Calculated properties

1. reaction HfCpCl3* + SiH3* → HfCpCl2* + SiH3Cl* on Si-terminated HfSi(210) (axes b < c < a): r²SCAN+rVV10//rev-vdW-DF2 (remark: this method puts whole depositions too far uphill) energy change of the surface reaction, each species adsorbed on its own 0.10 eV
2. free monolayer of h-BN, one impact of a neutral 25 eV Ar atom, incident along the normal, on a line that passes 0.08 Å from N at the top and 1.38 Å from B at the top, slab at 0 K, depths below the host's highest atom, negative above it: r²SCAN molecular dynamics (remark: one trajectory, not a mean) potential energy change at 1.2 fs -0.02 eV, potential energy change at 7.1 fs 0.26 eV, potential energy change at 13 fs 2.55 eV, potential energy change at 20.6 fs 10.11 eV, potential energy change at 42.1 fs 17.09 eV, potential energy change at 82.1 fs 13.71 eV
3. polar Pca2₁ Hf₀.₅Zr₀.₅O₂ with cation-site fractions of 6.25% Mg and 6.25% W, at zero stress, single quasirandom Hf₁₄Zr₁₄Mg₂W₂O₆₄ supercell without domain walls, tensor axes: 1 long axis, 3 along P (P = 0 in fluorite): hybrid DFT (HSE06) (remark: not checked against measurements) piezoelectric strain constant d33 -2.1 pm/V, piezoelectric strain constant d31 -8.5 pm/V, piezoelectric strain constant d32 -1.4 pm/V, piezoelectric strain constant d15 -6.4 pm/V, piezoelectric strain constant d24 6.3 pm/V, film piezoelectric modulus d33,f under substrate clamping, along c -4.17 pm/V
4. single O vacancy near where noncrystalline Al₂O₃ meets the (112̄0) face of ZnO, 2.3 Å into the ZnO from interface 1, total charge 0, reaction: the O vacancy + H2 → 2 H on its cations: RPBE (remark: one path at one site in one model; more than one step, with one saddle converged; not checked against measurements) apparent activation energy relative to the separated neutral site and gas-phase H₂ 2.65 eV
5. 4H-SiC (P63mc), Ti on Si's site next to interstitial N, 4H polytype, charge +2, spin 1/2, on the quasi-cubic site of Si, about Cs symmetry, nucleus: C with 4 Si at 1.83 to 1.89 Å, 2.69 Å from the atom with the most spin, mean of 2 alike: hybrid DFT (HSE06) principal ¹³C hyperfine coupling constant of smallest magnitude 8.24 MHz, A(¹³C) principal value (second largest in magnitude) 8.37 MHz, ¹³C hyperfine tensor eigenvalue with the largest absolute value 15.4 MHz, part of the ¹³C hyperfine constant a_iso due to core-electron spin polarization -1.95 MHz
6. bare cubic TaN(100), distorted, F atom (bonded to Ta of the surface) of reacted CF (split into C (on N and Ta) and F (on Ta)), coverage 0.65 per nm²: r²SCAN on r²SCAN+rVV10 geometries (remark: the thin slab distorts; the surface is metastable, as it has a lower form; other products may be lower) atoms-in-molecules (AIM) charge on F in the ground state -0.70 e, Q_Bader of F (final state, incl. core-hole charge) 0.00 e, Bader electrons gained by the adsorbate upon core-hole creation (overestimates the charge transfer) 0.32
7. Al2 Cu1 (I4/mcm, no. 140), silver atoms randomly occupying aluminum lattice sites, 4% of Al sites, equivalent to 2.9 per 100 total lattice sites: DFT (PBEsol) atomic RMSD from ideal lattice sites 0.05 Å, ε_max, largest principal strain against the volume-matched perfect crystal, in any cell, ±2 pp 1.0 %
8. fourth transition state in the aqueous cleavage of the Zr-O bond of Zr(OH)F₂-OZr(OH)₃ (a cluster model of ZrO₂) by H₃PO₄, 3 further explicit waters, etchant at 1 mol/L, a path on which the metal first binds the new group; at this point: Zr-O breaks: ωB97M-V/SMD//B3LYP-D4 bond order (Wiberg) of the Zr–O linkage to the departing fragment 0.10, central Zr atomic charge (IAO) 1.83 e, partial charge on the leaving oxygen from intrinsic atomic orbital analysis -0.81 e
9. substitutional beryllium on an palladium site in a-Pd₈₀Si₂₀, mean value over the sites sampled: PBEsol on r²SCAN geometries (remark: the same calculation in r2SCAN missed its lab check; a learned potential made the glass; some hops differ from the host atom's; only 2 sites gave a value; sites were chosen for an easy hop of the host's atom) ΔQ relative to Pd self-diffusion (ΔEm − Eb, vacancy mechanism, Eb > 0 for attraction) -0.03 eV
10. amorphous gallium zinc oxide with an atomic Ga:Zn ratio of 1:5, Zn atom (neighbours O at 1.91, 1.95 and 1.99 Å; H at 1.78 Å; nearest metal Zn at 2.88 Å; 1.78 Å from the defect) at an O vacancy holding one H (charge +1; as H on metal; the missing O was bonded to 4 Zn; nearest metals Zn at 1.6 Å, Zn at 2.0 Å, Zn at 2.1 Å, Zn at 2.9 Å and Zn at 3.5 Å): HSE06 ΔSCF on r²SCAN geometries (remark: not checked against measurements; a learned potential made the glass; without the cell's charged background, about 0.2 eV higher per unit of positive charge) ΔEB(Zn 2p) with respect to the pristine-film Zn average 0.24 eV
11. O vacancy near the interface of a HfO₂ and SiO₂ bilayer on Si(110), HfO₂ outermost, in SiO₂ (amorphous), 0.2 Å away from its boundary with the upper (110) side of the Si slab, interface no. 1, site with 2-fold silicon coordination: hybrid DFT (HSE06) (remark: one site in one model; shallow levels aren't counted) defect charge stable across the Si bandgap 0.00 e
12. shorted FeCAP made of (001)-oriented Pca21 Hf₀.₅Zr₀.₅O₂ and W(110) electrodes, 8 cation planes thick, ordered alloy, bcc W strained to fit the film, abrupt single-domain model, polarization counted from cubic fluorite, with 1/2 H added for each outermost cation at its top interface, at the top electrode: TASK on r²SCAN+rVV10 geometries (remark: the same calculation in r2SCAN+rVV10 missed its lab check; includes any change in the interface's bonding) change in electron Schottky barrier height on polarization reversal (P away from minus toward the electrode) -0.10 eV
13. clean Pt(111), etch step CF4(g) → CF3 (on 1 Pt) + F (on 1 Pt) (CF4 breaking its C-F bond), 1.07 nm² supercell: RPBE//r²SCAN+rVV10 (remark: not checked against measurements; its electronic state is in doubt) pre-reaction adsorption energy, negative for a bound state 0.18 eV, E(product) − E(separated reactants) 1.10 eV
14. acetylacetone (enol) adsorbed on AlN(10-10), with one NH2 on each top Al and one H on each top N, coverage 1.08 per nm², reacted: split into C5H7O2 (unbound) and H (on N), 1 O-H bond opened: RPBE-D3//r²SCAN+rVV10 (remark: not checked against measurements; other products may be lower) reactive adsorption energy relative to the gas-phase molecule (negative = exothermic) -1.22 eV
15. third intermediate in the aqueous cleavage of the Si-N bond of Si(NH2)3-NH2 (a cluster model of silicon nitride) by F⁻, 3 further explicit waters, etchant at 1 mol/L, associative path; at this point: adduct: ωB97M-V/SMD//B3LYP-D4 bond order (Wiberg) of the Si–N linkage to the departing fragment 0.41, central Si atomic charge (IAO) 1.76 e, partial charge on the leaving nitrogen from intrinsic atomic orbital analysis -0.79 e, Si-F Wiberg bond order (new bond) 0.47
16. monoclinic HfO2 (P21/c), Sn on Hf's site next to Sr on Hf's site, charge -1, spin 1/2, about C1 symmetry, nucleus: Hf with 7 O at 2.04 to 2.21 Å, 2.17 Å from the atom with the most spin: PBEsol on HSE06 geometries (remark: this charge is never the stable one; the isotropic part lacks core polarization) isotropic hyperfine coupling constant of ¹⁷⁷Hf -8.60 MHz, ¹⁷⁷Hf dipolar HFC A_dip (A∥ = A_iso + 2A_dip) -0.40 MHz